* Rb2FeBr5 (space group I4mm): r²SCAN (remark: not the ground state) volume 36.6 Å³ per atom
* Ba2UCrO6 (space group P4/mmm), P4/mmm order with 67% unlike pairs: M06-SX magnetic moment 0.40 μB per atom